a free-standing (11-20) film of 10 cation layers cut from wurtzite (P63mc) AlN, with 4 H2O taken up on each face per 27 Å² cell
functional: LDA on r²SCAN+rVV10 geometries
remark: not checked against measurements
energy relative to bulk wurtzite (P63mc) and isolated H₂O at 0 K: -474.4 meV per cation